Simulation summary

When CoFeGaRu in #129 is calculated with v2-sregTM, the total magnetic moment per atom is 1.05 μ_B/atom.